{"formula": "rhombohedral bismuth telluride (Bi8Te3)", "sg": "R-3m", "case": "at 8 GPa", "xc": "DFT-r2SCAN", "volumetric strain [%]": -14.84}
{"formula": "O3-LiNiO2", "case": "at 8 GPa", "xc": "DFT-r2SCAN", "volumetric strain [%]": -4.910}